First-principles data

Task: estimate the r2SCAN+U+rVV10 result for RbCuFeBr5 (rubidium copper iron bromide) [P1, triclinic].
Answer: volume per atom 29.9 Å^3/atom

Task: estimate the r²SCAN result for Fe7Ge3 (iron germanide) [C2/m, monoclinic].
Answer: shortest Fe–Ge distance 2.51 Å

Q: What does r²SCAN give for ScHf2Ni9 [R-3m]?
A: The zz component of the Sc electric-field-gradient tensor in its principal axis system is 2.87 ×10²¹ V/m², the (V_xx − V_yy)/V_zz at the Sc site is 0.00, the magnitude of the Sc quadrupole coupling constant is 15.3 MHz, the highest Sc NQR frequency is 3.27 MHz, the zz component of the Hf electric-field-gradient tensor in its principal axis system is 5.69 ×10²¹ V/m² and the (V_xx − V_yy)/V_zz at the Hf site is 0.00.

Task: estimate the HSE06 result for CsAs2S4 [P-1, triclinic].
Answer: calculated energy band gap 2.57 eV